First-principles data

crystal & method & H-Si distance (broken bond, in the product) [Å] & H-Si Mayer bond order (broken bond, in the product) & Ta-Si distance (new bond in the product) [Å] & Ta-Si Mayer bond order (new bond in the product) & H-N distance (new bond in the product) [Å] & H-N Mayer bond order (new bond in the product) \\
\hline
the gas-phase addition Ta((CH3)3CN)(N(CH3)2)3 + SiH4 → Ta((CH3)3CNH)(N(CH3)2)3(SiH3) & ωB97X-D3(BJ) & 2.69 & 0.00 & 2.62 & 0.96 & 1.01 & 0.93 \\